Simulation summary

Compound	Case	Functional	Remark	Result
2×1-reconstructed Si0.5Ge0.5(100) surface, one F per dimer atom	etch step (*Ge)2GeF2 → the surface without it + GeF2(g) (GeF2 leaving; once the site has reacted with 1 F2), surface area of 1.22 nm² per cell	RPBE//r²SCAN+rVV10	not checked against measurements; one random arrangement of the alloy	reaction energy to the adsorbed products, before desorption 0.62 eV
Si(CH3)2(OH)(ads) → Si(CH3)2(ads) + OH(ads) on Mo(110)	-	rev-vdW-DF2	not checked against measurements	reaction energy with each species adsorbed separately -0.18 eV
reaction AlH(iPr-amd)* → Al(iPr-amd)* + H* on Al/Ni-terminated NiAl(110)	iPr-amd: N,N'-diisopropylacetamidinate	r²SCAN+rVV10//rev-vdW-DF2	this method puts whole depositions too far uphill	reaction energy with each species adsorbed separately -0.13 eV
the reaction CH3CHCH2* → CH3CCH2* + H* on Al-terminated θ-CuAl2(001)	-	RPBE//rev-vdW-DF2	not checked against measurements	reaction energy with each species adsorbed separately 0.22 eV
reaction Ta(N(CH3)2)2* → Ta(CH3NCH2)(N(CH3)2)* + H* on Al-terminated Al3Ta(110)	-	RPBE//rev-vdW-DF2	this method puts whole depositions too far uphill	reaction energy with each species adsorbed separately 0.04 eV
bare Ru(0001) surface	reaction EtSH → C2H5S* + H* (by C-H scission; EtSH = ethanethiol), A = 1.01 nm² per cell	rev-vdW-DF2//r²SCAN+rVV10	not checked against measurements	reaction energy from the separated reactants to the adsorbed products, with the surface annealed -1.90 eV
CHC* → CH* + C* on Si-terminated TiSi2(111) in the C54 structure	-	optB88-vdW//rev-vdW-DF2	not checked against measurements; the surface itself rearranges	reaction energy with each species adsorbed separately -0.32 eV
bare Cu(111)	reaction [C2H3O2]* + Hf(NMe2)4 → NMe2* + [C2H3O2]Hf(NMe2)3* (Hf(NMe2)4 = tetrakis(dimethylamido)hafnium) at a full inhibitor layer of acetic acid (bound by AcOH → C2H3O2* + ½ H2; 6.7 per nm²), less one molecule per cell,, 1.48 nm² cell	r²SCAN+rVV10	not checked against measurements	ΔE_rxn (separated reactants → adsorbed products) -1.03 eV
elementary step Rh(CH2CHCH2)* → Rh(CH2CHCH)* + H* on the Si-terminated (011) surface of MnP-type RhSi (axes b < a < c)	-	r²SCAN+rVV10//rev-vdW-DF2	this method puts whole depositions too far uphill	reaction energy with each species adsorbed separately 0.60 eV
clean germanium (001) surface with a 2×1 reconstruction	reaction Ga(CH3)3(g) → Ga(CH3)2* + CH3* (dissociative adsorption; the two halves go to the two atoms of one dimer) at whichever two nearby dimer atoms give the lowest path (bare Ge and bare Ge), A = 2.56 nm² per surface cell	RPBE//r²SCAN+rVV10	not checked against measurements	reaction energy with the separated reactants as the zero of energy, to the product -0.95 eV
amorphous Al2O3 with 7.2 OH/nm²	reaction [C2H5O]* + HfCl4 → Cl* + [C2H5O]HfCl3 at a full inhibitor layer of ethanol (bound by EtOH + OH* → C2H5O* + H2O; 5.4 per nm²), less one molecule per cell,, A = 1.11 nm² per cell	ωB97M-V//r²SCAN+rVV10	not checked against measurements; one patch of a glass that a learned potential made; the slab has a lower form	overall reaction energy, separated reactants to separated products 0.19 eV
TiN(100) (clean surface)	reaction [C2H5O]* + Mo(PhEt)2 → [C2H5O]Mo(PhEt)* + PhEt (Mo(PhEt)2 = bis(ethylbenzene)molybdenum) at a full inhibitor layer of ethanol (bound by EtOH → C2H5O* + ½ H2; 6.7 per nm²), A = 1.78 nm² per cell	optB88-vdW//r²SCAN+rVV10	not checked against measurements; a spectator ligand has slipped on or left its metal; other bonds change too	ΔE_rxn (separated reactants → adsorbed products) 0.49 eV; overall reaction energy, separated reactants to separated products 1.15 eV
surface decomposition of PF2* to PF* + F* on the Si termination of Mo3Si(110)	-	RPBE//rev-vdW-DF2	not checked against measurements	reaction energy with each species adsorbed separately -0.51 eV
the reaction NH* + O* → OH* + N* on Co/Si-terminated CoSi(100)	-	RPBE//rev-vdW-DF2	not checked against measurements	reaction energy with each species adsorbed separately 0.31 eV
a-SiBCN (8 at.% H, Si28B24N54C8H10 supercell)	reaction Si-N + H2 → Si-H + H-N of one molecule with one Si-N bond, 3 typical bonds, averaged	PBE0-D3(BJ) on r²SCAN+rVV10 geometries	the same calculation in r2SCAN+rVV10 missed its lab check on reaction energies; the glass is a bond-switching model; this glass's gap and easiest reactions may be those of defects; many such bonds gave no path; at some sites the attacked bond doesn't fully break	overall reaction energy from the free gas molecule and guest-free glass to the product (negative if downhill) 1.23 eV
clean Si(001)-2×1	reaction PH3(g) → PH2* + H* (dissociative adsorption; PH2 goes to the Si atom and H to the C atom) at the two atoms of one dimer (bare Si and bare C), 2.36 nm² cell	rev-vdW-DF2//r²SCAN+rVV10	not checked against measurements	reaction energy with the separated reactants as the zero of energy, to the product -2.28 eV